{"formula": "trigonal Rh₂Ga₂Ge", "sg": "P3̄m1, trigonal", "xc": "r²SCAN", "ρ_0λ along c [10⁻¹⁶ Ω m²]": 13.89}
{"formula": "InSb", "sg": "I41/amd", "xc": "GGA-PBEsol", "ρ_0λ along c [10⁻¹⁶ Ω m²]": 7.810}
{"formula": "Mg2IrAl3", "sg": "R-3m", "xc": "r²SCAN", "ρ_0λ along c [10⁻¹⁶ Ω m²]": 15.39}
{"formula": "tetragonal SrCuIn₂Ge", "sg": "I4mm, tetragonal", "case": "in the SrAuIn₂Ge lattice", "xc": "GGA-PBEsol", "ρ_0λ along c [10⁻¹⁶ Ω m²]": 59.94}
{"formula": "tetragonal Au₄Zn", "sg": "I4/mmm, tetragonal", "xc": "GGA-PBEsol", "ρ_0λ along c [10⁻¹⁶ Ω m²]": 9.713}
{"formula": "hexagonal La₂Al₃Ge", "sg": "P6̄m2, hexagonal", "xc": "r²SCAN", "ρ_0λ along c [10⁻¹⁶ Ω m²]": 26.82}
{"formula": "Cu2GaSi", "sg": "P4/mmm", "xc": "r²SCAN", "ρ_0λ along c [10⁻¹⁶ Ω m²]": 9.182}
{"formula": "trigonal Zr₃CN₂", "sg": "P3̄m1, trigonal", "xc": "r²SCAN", "ρ_0λ along c [10⁻¹⁶ Ω m²]": 9.244}
{"formula": "tetragonal AlLaPt", "sg": "P4/nmm, tetragonal", "xc": "r²SCAN", "ρ_0λ along c [10⁻¹⁶ Ω m²]": 26.18}
{"formula": "tetragonal SrMgIn₂Al", "sg": "I4̄m2, tetragonal", "xc": "BEEF-vdW", "ρ_0λ along c [10⁻¹⁶ Ω m²]": 47.35}
{"formula": "tetragonal Hf₂TiC₃", "sg": "I4/mmm, tetragonal", "case": "in the Hf₂ZrC₃ lattice", "xc": "r²SCAN", "ρ_0λ along c [10⁻¹⁶ Ω m²]": 26.18}
{"formula": "tetragonal PtNiCu₂", "sg": "I4̄m2, tetragonal", "xc": "r²SCAN", "ρ_0λ along c [10⁻¹⁶ Ω m²]": 13.48, "ΔE (vs. P4/mmm phase) [meV/atom]": 0.72}
{"formula": "hexagonal Hf₂Al", "sg": "P6₃/mmc, hexagonal", "case": "in the Nb₂Al lattice", "xc": "r²SCAN", "ρ_0λ along c [10⁻¹⁶ Ω m²]": 7.733}
{"formula": "Nb2WAu2", "sg": "I4/mmm", "xc": "r²SCAN", "ρ_0λ along c [10⁻¹⁶ Ω m²]": 14.97}
{"formula": "tetragonal TiMoGe", "sg": "I4/mmm, tetragonal", "xc": "GGA-PBEsol", "ρ_0λ along c [10⁻¹⁶ Ω m²]": 11.50}
{"formula": "Ti3In2Al", "sg": "P4/mmm", "xc": "GGA-PBEsol", "ρ_0λ along c [10⁻¹⁶ Ω m²]": 22.51, "Poisson's ratio from the Hill-averaged bulk and shear moduli": 0.273, "longitudinal acoustic velocity (polycrystalline average) [km s⁻¹]": 5.528, "aggregate shear-wave velocity V_S [km s⁻¹]": 3.090, "θ_D^el [K]": 394.1}
{"formula": "hexagonal Ba₂Al₃Ge", "sg": "P6̄m2, hexagonal", "xc": "r²SCAN", "ρ_0λ along c [10⁻¹⁶ Ω m²]": 130.0}
{"formula": "hexagonal TiPdSn", "sg": "P6₃/mmc, hexagonal", "xc": "GGA-PBEsol", "ρ_0λ along c [10⁻¹⁶ Ω m²]": 4.893}
{"formula": "tetragonal NbTiZnIn", "sg": "P4mm, tetragonal", "xc": "r²SCAN", "ρ_0λ along c [10⁻¹⁶ Ω m²]": 59.60}
{"formula": "rhombohedral BaPd₂Ge", "sg": "R3̄m, rhombohedral", "xc": "r²SCAN", "ρ_0λ along c [10⁻¹⁶ Ω m²]": 122.2}
{"formula": "tetragonal W₂TaMo₃", "sg": "P4mm, tetragonal", "xc": "r²SCAN", "ρ_0λ along c [10⁻¹⁶ Ω m²]": 8.983}
{"formula": "LaCuTe", "sg": "P-6m2", "xc": "SG4", "ρ_0λ along c [10⁻¹⁶ Ω m²]": 72.21}
{"formula": "ZrNi2In3", "sg": "P6/mmm", "xc": "r²SCAN", "ρ_0λ along c [10⁻¹⁶ Ω m²]": 17.09}
{"formula": "tetragonal Ag₂NiAl₃", "sg": "P4/mmm, tetragonal", "case": "in the Rh₂NiAl₃ lattice", "xc": "GGA-PBEsol", "ρ_0λ along c [10⁻¹⁶ Ω m²]": 14.54}
{"formula": "epsilon-NiIn", "xc": "GGA-PBEsol", "ρ_0λ along c [10⁻¹⁶ Ω m²]": 6.034}
{"formula": "tetragonal SrMgAg", "sg": "P4/nmm, tetragonal", "case": "in the SrMgZn lattice", "xc": "r²SCAN", "ρ_0λ along c [10⁻¹⁶ Ω m²]": 25.52}
{"formula": "tetragonal V₂W₂CN", "sg": "I4̄m2, tetragonal", "case": "in the Ti₂W₂CN lattice", "xc": "GGA-PBEsol", "ρ_0λ along c [10⁻¹⁶ Ω m²]": 11.77}
{"formula": "tetragonal IrPt₃", "sg": "P4/mmm, tetragonal", "xc": "GGA-PBEsol", "ρ_0λ along c [10⁻¹⁶ Ω m²]": 5.255}
{"formula": "tetragonal Ca₂Ni", "sg": "I4/mcm, tetragonal", "case": "in the Ca₂Rh lattice", "xc": "GGA-PBEsol", "ρ_0λ along c [10⁻¹⁶ Ω m²]": 15.94}
{"formula": "hexagonal SrCuSn", "sg": "P6₃/mmc, hexagonal", "xc": "r²SCAN", "ρ_0λ along c [10⁻¹⁶ Ω m²]": 68.91}
{"formula": "hexagonal La₂Ni₂SiAs", "sg": "P6̄m2, hexagonal", "xc": "r²SCAN", "remark": "doubtful: two programs disagree under PBEsol", "ρ_0λ along c [10⁻¹⁶ Ω m²]": 501.4}
{"formula": "HfTi3Zn2", "sg": "P4mm", "case": "on the lattice of HfTi3Cu2", "xc": "r²SCAN", "ρ_0λ along c [10⁻¹⁶ Ω m²]": 14.31}